{"compound": "ferroelectric o-phase (Pca21) of bulk Hf₀.₅Zr₀.₅O₂", "system": "ordered alloy, at +2% biaxial strain in its (001) plane", "method": "r2SCAN+rVV10", "remark": "not checked against measurements", "spontaneous polarization normal to (001) (counted from cubic fluorite) [μC/cm²]": 47.4}